Simulation summary

Within DFT-PBEsol, a Ni_Co center (site 1 of 3) in intermetallic IrCo5Al6 [C2/m, #12] (1 in every 15 substituted) is found to have a substitution energy of 0.08 eV. A Ge_Sn center in A15 Ta3Sn (1 in every 8 substituted) was studied in MACE-MPA-0 (machine-learned potential), where its substitution energy equals -0.36 eV. Within DFT (LDA), a Fe_Ir center in ullmannite-type IrSbSe [P2_13, #198] (1 in every 8 substituted) (remark: doubtful: it includes the strain energy of another functional's geometry) is found to have a substitution energy of 1.11 eV. Within MACE-MPA-0 (machine-learned potential), an In_Sn center (next to 1 Ge and 3 Sn) in tin germanide (Sn5Ge7) [P3, #143] (1 in every 15 substituted) is found to have a substitution energy of 0.34 eV. Mn substituting for Ni in ZrNi2Si2 [I4/mmm] (1 in 10) was studied in DFT-r2SCAN, where its substitution energy equals 1.11 eV. A Sn_Si center (site 3 of 3) in Pd4GeSi3 [Pm, #6] (1 in every 12 substituted) was studied in r2SCAN+rVV10, where its substitution energy equals 0.24 eV. Within r2SCAN+rVV10, a Sn_Si center in Ge11Si [C2, #5] (1 in every 4 substituted) is found to have a substitution energy of 0.22 eV. Within PET-MAD-S 1.6 (machine-learned potential), a Se_S center (site 3 of 3) in platinum sulfide (Pt2S3) [C2/m, #12] (1 in every 18 substituted) (remark: doubtful: it includes the strain energy of another functional's geometry) is found to have a substitution energy of 0.00 eV.